First-principles data

formula  symmetry  case  method  remark  result
ordered Mg0.25Cd0.625Hg0.125Te  Cm, No. 8  antimony substituting for tellurium (Sb_{Te}) (site 4 of 6), 6.25% Sb  DD-r2SCANH  doubtful: a missing or small moment may come from starting with too little spin, or none  computed maximum bandgap in the neighbourhood of the Fermi energy 1.363 eV; M_tot per cell 0.000 Bohr magnetons; largest local spin magnetic moment μ_spin 0.000 Bohr magnetons
WTi2Si2C5  R3m, No. 160  nitrogen substituting for carbon (N_{C}) (site 5 of 5), 5% N  vdW-DF-cx  doubtful: a reported test of magnetic order or of stability may not show what is said of it  average DOS within approximately ±0.4 eV of the Fermi level 0.210 states/eV per atom
Fe3CoPd4  C2/m  neutral Co vacancy, 32-atom cell  PBEsol  -  average outward displacement of the defect's nearest neighbors -0.001 angstrom; maximum displacement of a host atom from its unrelaxed position 0.049 angstrom
RbAuS2O8  P-1, No. 2  neutral oxygen vacancy (V_{O}) (site 1 of 4), 36-atom cell, from the pure elements  r²SCAN  -  defect formation enthalpy ΔHf 1.43 eV
ZnAg5Nb2S8  P1, No. 1  close pair  r2SCAN+D3(BJ)-ATM  -  computed maximum bandgap in the neighbourhood of the Fermi energy 1.256 eV; computed gap between the highest occupied and lowest unoccupied levels 0.317 eV
Hf4ZrTiN6  P3  neutral Ti-on-Hf antisite (site 1 of 2), 36-atom cell  HSE06  -  average DOS within approximately ±0.4 eV of the Fermi level 0.232 states/eV per atom
C11b Cr2Al  I4/mmm, No. 139  gold substituting for chromium (Au_{Cr}), 1 in 18  HSE06  -  ΔE_sub -0.26 eV
Ti3MnFe2  P4/mmm, No. 123  copper substituting for manganese (Cu_{Mn}), 1 in 4  PBEsol  -  average DOS within approximately ±0.4 eV of the Fermi level 0.594 states/eV per atom; M_tot per cell 0.000 Bohr magnetons; largest local spin magnetic moment μ_spin 0.000 Bohr magnetons
FePt3  P4/mmm, No. 123  -  r²SCAN  -  cell parameter a 3.901 angstrom; lattice parameter c 3.851 angstrom
La3NiIn3Ge2(10-10)  P-62m, No. 189  19.4 Å film  r²SCAN  -  average DOS within approximately ±0.2 eV of the Fermi level 0.508 states/eV per atom
NbPtGe  P21/m, No. 11  -  r²SCAN  -  average DOS within approximately ±0.4 eV of the Fermi level 0.472 states/eV per atom
InTaO3  C2/m, No. 12  -  r²SCAN  -  bulk modulus K 37 GPa
Y8AuGe5  I-4, No. 82  neutral yttrium vacancy (V_{Y}) (next to 1 Au and 2 Ge), 28-atom cell  HSE06  -  average DOS within approximately ±0.4 eV of the Fermi level 0.370 states/eV per atom
LaTi3O7  P21/m, No. 11  -  r²SCAN  doubtful: the average over energy may be far from the value at the Fermi level itself, and can even change the other way  average DOS within approximately ±0.4 eV of the Fermi level 0.268 states/eV per atom
Sc2Cr2CSi2(100)  C2/m, No. 12  12.7 Å film  LDA  -  net spin moment 0.26 μ_B/atom
B2 cobalt aluminide  Pm-3m, No. 221  germanium substituting for cobalt (Ge_{Co}), 1 in 16  LDA  -  average DOS within approximately ±0.4 eV of the Fermi level 0.566 states/eV per atom; M_tot per cell 0.000 Bohr magnetons; largest local spin magnetic moment μ_spin 0.000 Bohr magnetons